First-principles data

Within PBEsol+D3(BJ), Ga2Al3PBi4 (space group R3m, #160) is found to have a D(E) averaged from about 0.2 eV below to about 0.2 eV above E_F of 0.073 states/eV per atom.
Cd2Si2PSb2As (space group C2) was studied in DFT (PBEsol), where its speed of sound (shear waves, polycrystal) equals 2.346 km/s and its elastic Debye temperature θ_D equals 264.0 K.
Within DFT-LDA, Sc3ZnN (space group Pm-3m) is found to have a volume of 16.0 Å³/atom.
Within DFT (PBEsol), TiHfMoC3 (space group Imm2, #44) is found to have a compression modulus of 291 GPa.
Within r²SCAN+rVV10+SOC, AgAuSn2 (space group P4/mmm, #123) is found to have a volume of 21.2 Å³/atom.
Within MACE-MPA-0 (machine-learned potential), Sc4As3S (space group Cmmm, #65) is found to have a lowest optical phonon frequency at Γ (imaginary shown as negative) of 97.20 cm^-1.
Ca3SrTaNbO9 (space group P3m1, #156) was studied in DFT (PBEsol), where its frequency of the highest optical mode at Γ in the computed cell equals 877.7 cm^-1.
Within r2SCAN meta-GGA, Cd2SnSiP4 (space group I-4, #82) (+2.4% biaxial strain in the (110) plane, other dimensions held) (remark: without LO-TO splitting) is found to have a highest-frequency Γ mode without LO–TO splitting of 430 cm^-1.